Computed values

r2SCAN gives an O atom (bonded to 1 In, 1 Ga and 2 Zn; 3.59 Å from the defect) at an O vacancy (charge +2; the missing O was bonded to 1 In and 2 Ga; nearest metals Ga at 2.1 Å, In at 2.2 Å, Ga at 2.4 Å, Zn at 3.0 Å and Ga at 3.0 Å) in amorphous InGaZnO4 cooled from the melt at 270 K/ps (remark: such values missed their lab check; a learned potential made the glass; includes a lasting rearrangement of the glass) a ¹⁷O NMR quadrupolar coupling parameter C_Q of -2.85 MHz and an EFG asymmetry parameter η of 0.89.

PBEsol predicts that tetragonal (P42/nmc) ZrO2 with Mg on 3.12% of the cation sites and compensating vacancies on 1.56% of the O sites (clamped to the polar phase's (001) plane at -3% biaxial strain, in its own lowest orientation, one quasi-random Zr31MgO63 cell) (remark: not checked against measurements) has a pseudocubic lattice parameter, shortest axis of 4.897 angstrom, a pseudocubic lattice parameter bpc, with apc ≤ bpc ≤ cpc of 5.090 angstrom and a max(apc, bpc, cpc) of 5.205 angstrom.

ωB97M-V/SMD//B3LYP-D4 gives transition state 3 of the Al(OH)2(H2O)-NHAl(OH)2(H2O) + HF2⁻ reaction in water (Al–N scission pathway, cluster model of AlN) (3 further explicit waters, etchant at 1 mol/L, a path on which the metal first binds the new group; at this point: Al-N breaks) a Wiberg bond index (WBI) for the Al-N bond to the departing group of 0.09, a partial charge on the central Al from IAO population analysis of 1.58 e and a partial charge on the leaving nitrogen from intrinsic atomic orbital analysis of -1.08 e.

rev-vdW-DF2 gives the band of the Si-O stretch of OH bonded to Si (mixed with the motion of the slab's own bonds; symmetric Si-O stretch of OH bonded to Si; 4 modes per cell) at the reacting site before the step O-H* + HfCl4 → O-HfCl3* + HCl on amorphous SiO2 with 4.1 OH per nm² (1.5 nm² cell) (remark: such values missed their lab check in r2SCAN+rVV10; one small patch, and a learned potential made the glass) an intensity-weighted centroid of the harmonic frequencies of 929 cm-1.